Crystal, Symmetry, Case, Functional, Remark, Result
RuAl (ruthenium monoaluminide), Pm3̄m, under [110] uniaxial compressive stress, r2SCAN, "run without spin, though a magnetic state lies lower at the highest stress; past the first instability in r2SCAN", "lowest phonon frequency (over a small supercell's wavevectors without the translations, negative if imaginary, at 12% compressive strain) -2.66 THz"
4H-SiC (space group P6₃mc) in which Bi replaces 6.25% of the Si atoms (3.0×10²¹ cm⁻³), -, "ordered neutral k-site dopants, 4 C neighbors, undoped-host lattice (r2SCAN), site sym. 3m, w/o SOC", r2SCAN, "not checked against measurements; another form is close in energy, and other methods may prefer it; its carriers are neither clearly free nor bound", mean energy of the Bi s level in the conduction band (above the valence band edge) 2.98 eV; bottom of the Bi s level in the conduction band (above the valence band edge) 1.75 eV; top of the Bi s level in the conduction band (above the valence band edge) 3.42 eV; filling of the Bi s level in the conduction band 35 %; share on Bi of the Bi s level in the conduction band 33 %
isolated V⁰–Pd⁰ atom pair, -, "lowest-energy state found, classical scattering from the repulsive branch, as a function of c.m. collision energy", scalar-relativistic MP2, "not checked against measurements; less sure, as one determinant describes the pair poorly; far from CCSD(T), as second order isn't enough", momentum-transfer cross section (at 100 eV) 3.77 Å²; momentum-transfer cross section (at 300 eV) 2.42 Å²; momentum-transfer cross section (at 1000 eV) 1.37 Å²; momentum-transfer cross section (at 3000 eV) 0.714 Å²
N on O's site in amorphous In-Zn oxide (In:Zn = 2:1), -, "at an O site originally bonded to In at 2.11 Å, In at 2.14 Å, In at 2.16 Å, Zn at 2.39 Å", DD-PBE0, "a learned potential made the glass; not checked against measurements, and a related check on crystals missed; one site in one model", transition level below conduction band (+1/-1) 0.31 eV; transition level above valence band (+1/-1) 2.28 eV
"e + GeS₂ → S + GeS+ + 2e (dissociative ionization, gas phase)", -, -, CCSD(T)//ωB97X-D3(BJ), not checked against measurements, thermochemical threshold energy at 0 K 12.65 eV
monoclinic hafnium(IV) oxide, P2₁/c, "Mn_Hf center, charge -2, spin 5/2, about C1 symmetry, nucleus: O with 3 Hf at 2.08 to 2.20 Å and 1 Mn at 2.34 Å, 2.34 Å from the atom with the most spin", HSE06, -, isotropic ¹⁷O hyperfine coupling a -5.53 MHz; axial ¹⁷O hyperfine coupling b (A∥ = a + 2b) -1.16 MHz; quadrupole coupling eQVzz/h of ¹⁷O 0.58 MHz; field-gradient asymmetry η 0.42; net spin on the atom (in its Voronoi cell) 0.037 electrons; net s spin on the atom (in its PAW sphere) 0.003 electrons
aqueous [Ru(NH3)4(OH)(H2O)]⁺, -, "octahedral, singlet", B3LYP-D4/C-PCM with no outer waters, -, highest harmonic wavenumber 3792 cm-1
4H-carborundum, P6₃mc, "Zr_C center, polytype 4H, C k-site, charge state +1, 1 unpaired e⁻, Zr relaxed off-site, carrier scattering excluded, N_def = 1E20/cm³, 300 K, single-mode RTA", r2SCAN + T-matrix and Boltzmann transport, this method missed its lab check on dopants that give free carriers; the defect's scattering is probably a little low; leaves out scattering by the defect's spin or reorientation, phonon frequency (below which 50% of the heat is carried) 2.1 THz; phonon mean free path (below which 50% of the heat is carried) 2300 nm